crystal & symmetry & system & measured & theory & remark & result \\
\hline
indium(III) arsenide & - & (110)-oriented film, with a thickness of about 9 Å & - & r2SCAN & - & ionisation energy 5.13 eV \\
Cd3 S2 Te2 Zn1 & Cmm2 & - & - & Stillinger-Weber (force field) & - & S-wave velocity of the polycrystalline material 2.269 km s⁻¹; Debye temperature from elastic constants 249.0 K \\
RuCo3Si4 & R3 & - & - & PBEsol & - & maximum site-projected spin moment 0.249 Bohr magnetons \\
Ag5 O6 Pb2 & P3̄1m & In substitutional on Ag (3-fold site), 1 out of 10 & - & rev-vdW-DF2 & doubtful: it includes the strain energy of another functional's geometry & energy of substitution -1.43 eV \\
Cd4SnSiO8 & C2/m & - & - & SevenNet-0 (machine-learned potential) & - & S-wave velocity of the polycrystalline material 2.465 km s⁻¹; Debye temperature from elastic constants 346.9 K \\
Al1 Si3 Ti4 & I4/mmm & Ta substitutional on Ti, 25% Ta substitution & - & PBEsol & - & density of electronic states g(E) within roughly 0.4 eV on either side of the Fermi level 0.570 states/eV per atom \\
Mo1 Se1 Te1 & P6̄m2 & neutral H interstitial, 24-atom host supercell, chemical potentials taken from the elemental phases & - & LDA & doubtful: it includes the strain energy of another functional's geometry & defect formation enthalpy ΔHf 0.72 eV \\
KPd2O3 & R-3m & - & - & PBE & - & enthalpy of formation -0.77 eV atom⁻¹ \\
ordered WSe₁.₂₅S₀.₇₅ & Cm & Bi substitutional on S (site 1 of 3), 1 out of 6 & - & PBE & doubtful: the moment doesn't fit the electron count, so bands are partly filled on this k-mesh & calculated widest DOS gap near the Fermi level EF 0.550 eV; calculated gap between the highest occupied and lowest unoccupied levels 0.000 eV \\
Hg3 Se2 Te1 & Imm2 & (010) facet, film thickness 20.4 Å & - & PBE & - & calculated VBM–CBM gap 0.00 eV \\
SrCaTiSnO6 & Pmmm & - & - & MACE-MPA-0+D3(BJ) (machine-learned potential) & - & enthalpy of formation -2.87 eV atom⁻¹ \\
Cd1 Mg3 Se2 Te2 & Cmm2 & - & - & PET-OMAD-S+D3(BJ) (machine-learned potential) & - & arithmetic mean of the Voigt and Reuss shear moduli 10.95 GPa; VRH Young's modulus 30.33 GPa; largest normal-mode wavenumber at the simulation cell's Brillouin-zone center 294.2 cm⁻¹; νH 0.385; longitudinal sound velocity vl (polycrystalline) 3.685 km s⁻¹; S-wave velocity of the polycrystalline material 1.595 km s⁻¹ \\
tetragonal tungstic oxide & P4/ncc & - & WO3 (phase not stated): band gap = 2.7 eV (indirect, approximate) & HSE06@PBE & - & calculated VBM–CBM gap 2.62 eV \\
SiSn & F-43m & - & - & rev-vdW-DF2 & - & atomic volume 28.1 A^3/atom \\
bismuth oxyselenide & I4/mmm & (100) facet, film thickness 5.8 Å & - & PBEsol & - & calculated VBM–CBM gap 0.00 eV \\
Hf1 Mg1 P2 & R3̄m & Se substitutional on P, 1 out of 14 & - & LDA & - & density of electronic states g(E) within roughly 0.4 eV on either side of the Fermi level 0.193 states/eV per atom \\
Hf1 Nb1 S4 & P3̄m1 & Ta substitutional on Hf, 1 out of 4 & - & PBE+D3(BJ) & - & energy of substitution 1.51 eV \\
Mo1 Se3 Te1 W1 & P3m1 & I substitutional on Te (next to 3 Mo), 1 out of 6 & - & PBE+D3(BJ) & - & energy of substitution 0.81 eV \\
Ge1 Si1 W1 & Cmcm & (001) facet, film thickness 9.3 Å & - & PBE & - & mean NN distance 2.556 Å; slab thickness between the outermost nuclei 7.618 Å; minimum interatomic distance 2.529 Å \\
β-ZrSi & Cmcm & (010) surface, 19.8 Å film & - & PBE & doubtful: it includes the strain energy of another functional's geometry & γ_surf 2.05 J/m² \\
zinc-blende aluminium arsenide & F4̄3m & Si substitutional on As, 1 out of 27 & - & r2SCAN & doubtful & net spin magnetic moment per cell 0.247 Bohr magnetons; maximum site-projected spin moment 0.031 Bohr magnetons \\
Si3As2P & - & sheet & - & LDA & doubtful: it includes the strain energy of another functional's geometry & mixing energy relative to isostructural SiP and SiAs sheets 5.538 meV per atom \\
tungsten monophosphide & P6̄m2 & (112̄0) facet, film thickness 9.6 Å & - & PET-OMAD-S (machine-learned potential) & - & γ_surf 2.48 J/m² \\
FeB-type TiSi & Pnma & (010) surface, 10.9 Å film & - & r2SCAN & - & density of electronic states g(E) within roughly 0.2 eV on either side of the Fermi level 0.510 states/eV per atom \\
MnP-type platinum monosilicide & - & (010) facet, film thickness 3.6 Å & - & PBE+rVV10L & - & density of electronic states g(E) within roughly 0.2 eV on either side of the Fermi level 0.606 states/eV per atom \\
zinc-blende aluminium antimonide & - & - & hole mass = 0.4 m_e & r2SCAN & - & harmonic mean of the directional hole effective masses 0.197 m0 \\
Cs2Au2I3Cl3 & Fmm2 & - & - & PBE & - & enthalpy of formation -0.95 eV atom⁻¹ \\
As1 In6 P4 Sb1 & C2 & - & - & r2SCAN & doubtful: it includes the strain energy of another functional's geometry & enthalpy of formation -0.32 eV atom⁻¹ \\
S1 Ta1 Te3 W1 & Pm & - & - & PBEsol & - & ρ 9.073 g cm⁻³; mean NN distance 2.645 Å; cell length a 6.211 Å; unit cell dimension b 3.341 Å; β (conventional cell) 92.03 deg; mean separation ⟨d⟩ between sulfur and its 3 closest neighbors 2.498 Å \\
cobalt monoaluminide & - & (110)-oriented film, t ≈ 10 Å, outermost Al atoms replaced with Pt & - & r2SCAN+rVV10 & - & net spin moment 0.64 μB/atom \\
ordered Si₀.₅Ge₀.₅ & Cm & Ga substitutional on Si (site 4 of 5), 1 out of 15 & - & PBEsol & doubtful & energy of substitution 0.35 eV \\
Al1 B4 Si1 Ta6 & C2/m & - & - & PBE & doubtful: it includes the strain energy of another functional's geometry & enthalpy of formation -0.44 eV atom⁻¹ \\